Computed values

* CuSbSCl2 in Cmc2_1, No. 36: HSE06+D3 volume 20.9 Å3/atom